Formula  Symmetry  Functional  Electron effective mass [electron masses]
Mg$_3$Zn$_4$Te$_7$  R3m  r2SCAN meta-GGA  0.14